Calculated properties

formula & theory & remark & result \\
\hline
a-W$_{0.52}$Ni$_{0.37}$Al$_{0.11}$ & r2SCAN & a learned potential made the glass; some cells are partly ordered & density 14.4 g/cm³ \\
amorphous Si53B36Zr11 oxide & r2SCAN+rVV10 & a learned potential made the glass; the cells have voids; this method failed its lab check; its conductivities tend to be low & Allen-Feldman thermal conductivity (600 K) 0.876 W/(m K) \\